zinc-blende MgS: calculated and measured properties

Lattice constant a
- calculated, r2SCAN+D4: 5.643 Å
- calculated, OFR2: 5.625 Å
- calculated, HSE06 hybrid DFT: 5.663 Å
- calculated, DFT (PBEsol): 5.649 Å
- calculated, r2SCANh: 5.658 Å
- calculated, r2SCAN meta-GGA: 5.662 Å
- calculated, r2SCAN+D3: 5.634 Å
- calculated, AM05: 5.672 Å
- calculated, revTPSS: 5.681 Å
- calculated, DFT-LDA: 5.593 Å
- calculated, DFT (PBE): 5.696 Å
- calculated, rVV10: 5.686 Å
- calculated, optB86b-vdW: 5.67 Å
- calculated, PBE0: 5.663 Å
- experiment: 5.62 Å (zincblende)